First-principles data

Q: What does rev-vdW-DF2 give for *CH₂CHO → *CH₂CO + *H over Pt(111) (remark: not checked against measurements)?
A: The ΔE_rxn (species adsorbed separately) is -0.66 eV.

Q: What does RPBE//rev-vdW-DF2 give for the reaction SiH4* + Cl* → SiH3* + HCl* on Rh(211) precovered with 5.6 Cl per nm² (1.07 nm² cell) (remark: not checked against measurements; an adsorbed state may be short-lived; only a state on top of the layer, and a chemisorbed one may have been missed; it may split as it lands)?
A: The ΔE_rxn (species adsorbed separately) is -1.12 eV.